Computed values

When a (001) slab of scheelite GdO₄V (8.5 Å film) is calculated with DFT-r2SCAN, the magnetization M is 1.2 μB per atom. When a (110) slab of IrCoCuAl intermetallic in F4̄3m (6.2 Å film) is calculated with DFT-HSE06, the magnetization M is 0.5 μB per atom. When MnZn₁₁Ga intermetallic in Cm is calculated with DFT-PBEsol, the magnetization M is 0.1 μB per atom. We ran WC on BaCoO₈S₂ in C2/m and found that its magnetization M is 0.2 μB per atom. When the (110) surface of Cr2FeAl in F-43m (4.0 Å film) is calculated with WC (remark: doubtful), the magnetization M is 0.6 μB per atom. When a (110) slab of CoPt₅ intermetallic in P4/mmm (7.7 Å film) is calculated with DFT-HSE06, the magnetization M is 0.6 μB per atom. We ran MGGAC on a (110) slab of MnIrCoAl intermetallic in F4̄3m (10.3 Å film) and found that its magnetization M is 1.2 μB per atom. When a (010)-oriented film of Ta₅Sn intermetallic (about 14 Å thick ({110} on the underlying cubic axes), with V for the outermost Ta) is calculated with DFT-PBEsol (remark: doubtful), the magnetization M is 0.2 μB per atom. When iron rhodium silicide (FeRh₄Si₂) in R3̄m is calculated with rMS-RPBEl, the magnetization M is 0.6 μB per atom. When the (010) surface of TiFeSi in Pnma (7.7 Å film) is calculated with DFT-PBEsol, the magnetization M is 0.2 μB per atom. We ran OFR2 on strontium gadolinium oxide (Sr₂GdO₄) in Pbam and found that its magnetization M is 0.9 μB per atom. We ran DFT-r2SCAN on a (101̄0) slab of Mn₂Ga₂Sn intermetallic in P3̄m1 (3.8 Å film) and found that its magnetization M is 1.6 μB per atom. We ran v2-sregTM on NdAgSn in P63mc and found that its magnetization M is 1.1 μB per atom. When a (100) slab of zirconium vanadium selenide (ZrVSe₄) in P2₁ (11.1 Å film) is calculated with optB88-vdW, the magnetization M is 0.2 μB per atom. We ran DFT-PBEsol on lithium holmium selenide (LiHoSe₂) in R3̄m and found that its magnetization M is 1.0 μB per atom. When the (010) surface of Co4PdNi in Amm2 (6.4 Å film) is calculated with DFT-HSE06 (remark: doubtful: the run may have ended in a false, metastable or unconverged electronic or spin state), the magnetization M is 1.6 μB per atom.